Computed values

HSE06 on r2SCAN geometries predicts that an In atom (neighbours O at 2.09, 2.09, 2.21 and 2.27 Å; nearest metal In at 3.10 Å; 1.9 Å from the defect) with the most spin in its sphere at an O vacancy (charge +1; the missing O was bonded to 2 In and 1 Zn; nearest metals In at 1.9 Å, In at 2.2 Å, Zn at 2.5 Å, Ga at 3.4 Å and Ga at 3.6 Å) in amorphous InGaZnO4 (remark: a learned potential made the glass; this form is never the stable one in HSE06) has an integrated s spin density within the atom's PAW sphere of 0.132 electrons, a l = 1 projected spin population in the atom's PAW augmentation sphere of 0.071 electrons and a nd↑ − nd↓ in the atom's PAW sphere of 0.004 electrons.